zinc-blende beryllium sulphide in F-43m was studied in DFT (PBEsol), where its Poisson's ratio (Voigt–Reuss–Hill average) equals 0.222, its longitudinal wave velocity of the polycrystalline aggregate equals 8.770 km/s, its aggregate shear-wave velocity VS equals 5.243 km/s and its θD from elastic constants equals 713.6 K.